DFT results

| Formula | Case | Method | Remark | Result |
|---|---|---|---|---|
| methylated amorphous SiO2 (a model of SiOCH), with 2.8 Si-CH3 and 1.4 OH per nm², carrying the product of O-H* + Ru(acac)2(CO)2 → O-Ru(acac)(CO)2* + Hacac | reaction Ru(acac)(CO)2* + H2 → RuH(CO)2* + Hacac, A = 1.45 nm², P = 10 Pa | transition-state theory on optB88-vdW//r2SCAN+rVV10 | not checked against measurements; one patch of a glass that a learned potential made; the slab may have a lower form | log10 of the net rate per site in s⁻¹, ignoring competing reactions (150 °C) -4.5; log10 of the net rate per site in s⁻¹, ignoring competing reactions (250 °C) -2.9; log10 of the net rate per site in s⁻¹, ignoring competing reactions (350 °C) -2.1; log10 of the net rate per site in s⁻¹, ignoring competing reactions (450 °C) -1.5 |
| bare Ru(0001) | reaction Ru(acac)3 → C15H20O6Ru* + H* (by C-H scission; Ru(acac)3 = tris(acetylacetonato)ruthenium) at a full inhibitor layer of bis(dimethylamino)dimethylsilane (bound by SiMe2(NMe2)2 → SiC6H17N2* + ½ H2; 1.9 per nm²), 1.57 nm² cell, gas at 10 Pa | transition-state theory on rev-vdW-DF2//r2SCAN+rVV10 | not checked against measurements; assumes that the H is carried off; with estimated vibrations | log10 of the net rate per site in s⁻¹, ignoring competing reactions (150 °C) -3.6; log10 of the net rate per site in s⁻¹, ignoring competing reactions (250 °C) -4.2; log10 of the net rate per site in s⁻¹, ignoring competing reactions (350 °C) -4.6 |